Simulation summary

| Compound | Space group | Case | Functional | Remark | Result | lab value |
|---|---|---|---|---|---|---|
| C6Br4O6Ru2 | #12 | 8 GPa | GW (G0W0 from HSE06) | - | calculated band gap 4.6 eV | - |
| Pd3Si4 | #166 | - | optB88-vdW | doubtful: it includes the strain energy of another functional's geometry | formation energy -0.2 eV/atom | - |
| MgCd7Te8 | #121 | - | TM | doubtful: it includes the strain energy of another functional's geometry | formation energy -0.4 eV/atom | - |
| 1T-SiTe2 | - | -1.5% strain applied along the [11-20] axis | rVV10 | - | volume 29 Å³/atom | - |
| RhAg3Cu4 | I4/mmm | - | GGA-PBEsol | - | density of states within about 0.2 eV of the Fermi level 0.326 states/eV per atom; shear modulus (Hill average) 41.73 GPa; Young's modulus (Hill average) 114.9 GPa; elastic constant C11 230.7 GPa; elastic constant C12 88.71 GPa; elastic constant C13 151.5 GPa | - |
| TiCo6Al6 | #71 | - | r²SCAN | - | net magnetic moment 0.7 μB/atom | - |
| CaVI4 | #10 | - | DSH | - | net magnetic moment 0.5 μB/atom | - |
| Nb8Mo | #139 | - | PET-OMat-S (machine-learned potential) | without LO-TO splitting | highest zone-center phonon frequency 192 cm-1 | - |
| Mo2Co | #140 | - | GGA-PBEsol | - | density of states within about 0.2 eV of the Fermi level 1.053 states/eV per atom; shear modulus (Hill average) 119.4 GPa; Young's modulus (Hill average) 314.2 GPa; elastic constant C11 428.8 GPa; elastic constant C12 228.6 GPa; elastic constant C13 195.2 GPa | - |
| CsZnP | #187 | -1.6% strain applied along the [1-100] axis | r²SCAN0+SOC | - | calculated band gap 2.2 eV | - |
| Pd2NiIn | P4/mmm | - | GGA-PBEsol | - | net magnetic moment 0.1 μB/atom | - |
| Pt2Pb3 | #164 | same cell size and shape as Pt2In3 | AM05 | - | density of states within about 0.2 eV of the Fermi level 0.409 states/eV per atom | - |
| ZrTi7S8 | #187 | - | PET-MAD-S 1.6 (machine-learned potential) | - | volume 15 Å³/atom | - |
| MgVRh2 | #225 | - | r²SCAN-L | - | volume 14 Å³/atom | - |
| MnF2 | #125 | - | HSE | - | calculated band gap 5.2 eV | MnF2 (phase not stated): band gap = 9.9 eV (polymorph uncertain) |
| Mn2Au3 | #139 | +3% equibiaxial strain in (001) | MACE-MPA-0 (machine-learned potential) | - | energy relative to the unstrained cell 8.506 meV/atom; mean in-plane stress, positive in tension 2.883 GPa | - |
| LaNbB4 | #191 | - | RPA@r²SCAN | doubtful: it includes the strain energy of another functional's geometry | formation energy -0.6 eV/atom | - |
| PdAu | #166 | - | GGA-PBEsol | - | volume 16 Å³/atom | - |
| Ce2MnIr2 | #12 | - | GGA-PBEsol | - | mean distance from the Ce site to its 15 nearest neighbours 3.235 Å | - |
| RbScTe2 | #166 | - | GGA-PBEsol | - | bulk modulus 33 GPa | - |
| Mo3Au | #223 | - | r²SCAN+rVV10 | - | volume 16 Å³/atom | - |
| Ti2Co8Zn3InGa2 | #139 | - | PET-OMat-S (machine-learned potential) | - | formation energy -0.2 eV/atom | - |
| Hf3Ru4Zn | #166 | +1% equibiaxial strain in (0001) | HSE | - | calculated band gap 0.0 eV | - |
| PtGe4S2Te3 | #8 | - | HSE | - | calculated band gap 0.0 eV | - |
| MAX-phase Ta2GaC | - | (0001)-plane biaxial strain: +2%, cell clamped out of plane | BLYP | - | calculated band gap 0.0 eV | - |
| InTlF6 | #147 | - | DFT-LDA | doubtful: it includes the strain energy of another functional's geometry | energy relative to the R-3 order -2.345 meV/atom | - |
| ZrWV2C4 | #12 | - | HSE | - | volume 10 Å³/atom | - |
| Fe2MnPd | #225 | - | WC | - | net magnetic moment 2.4 μB/atom | - |
| Pt2Co3 | #164 | - | PBEsol+SOC | - | net magnetic moment 1.3 μB/atom | - |
| Rh5Al3 | #65 | - | r²SCAN | - | density of states within about 0.2 eV of the Fermi level 0.533 states/eV per atom | - |
| LiSc2BiO6 | #146 | R3 ordering, 75% unlike pairs | MACE-MPA-0 (machine-learned potential) | - | energy relative to the R3 order with 100% unlike pairs -13.77 meV/atom | - |
| Ir2NiCuAl2 | #99 | - | MACE-MPA-0 (machine-learned potential) | - | volume 13 Å³/atom | - |